DFT results

Al3Ti (I4/mmm), interstitial Ti, D022 structure by r²SCAN (remark: this method missed its lab check on diffusion in compounds; its lowest form is Ti on Al's site plus Al interstitial; uses lower magnetic states in which it wasn't relaxed) -> Em (∥ c) from the lowest metastable minimum on the path 2.01 eV, Esp − E_unrec (∥ c), saddle point minus unreconstructed defect 0.80 eV